First-principles data

RPBE gives the InO3Sc(0001) surface (R-3) (9.5 Å thin film) an electron affinity of 2.9 eV.